Simulation summary

Pt6FeMn (P4/mmm) / PET-OMat-S (machine-learned potential) / incompressibility: 194 GPa
ordered Hg0.5Zn0.5Se (P3m1), P3m1 order with 38% unlike pairs / Stillinger-Weber (force field) / incompressibility: 59 GPa